[r²SCAN] ErCd2 intermetallic in P6/mmm (remark: 4f levels left out): calculated band gap = 0.00 eV